tetragonal Al4P2AsSb [I-42m] by DFT (PBEsol) → CBM effective mass 0.27 m_0
orthorhombic Ba3Sn2O7 [Cmmm], +1% (001) biaxial strain by optB88-vdW → theoretical energy band gap 1.8 eV
PtCu6Zn [P4/mmm] by MACE-MPA-0 (machine-learned potential) → isotropic shear modulus μ (Hill approximation) 46.73 GPa, Hill-averaged Young's modulus 126.0 GPa, C11 232.1 GPa, C12 69.05 GPa, C13 121.6 GPa, C33 162.7 GPa
monoclinic AgIn2S3I [Cm] by MACE-MPA-0+D3(BJ) (machine-learned potential) → incompressibility 31 GPa
rhombohedral CsLi2RhCl6 [R-3], at p = 6 GPa by N12-SX → theoretical minimum direct energy gap 3.971 eV
monoclinic ordered Sn0.5Ge0.5Se2 [C2], ε_[100] = -1%, uniaxial by PBEsol+SOC → theoretical energy band gap 1.4 eV
orthorhombic CaMgAgAuZn [C222_1] by r2SCAN meta-GGA → electronic DOS in a window of about ±0.4 eV centered on the Fermi energy 0.425 states/eV per atom, maximum phonon frequency at Γ (simulation cell) 250.4 1/cm, formation energy referenced to the I-4m2 phases of CaMgAu2Zn and CaMgAg2Zn -2.975 meV atom⁻¹
tetragonal Mn3PtAs [P-4m2] by DFT-LDA → magnetization M 0.0 Bohr magnetons per atom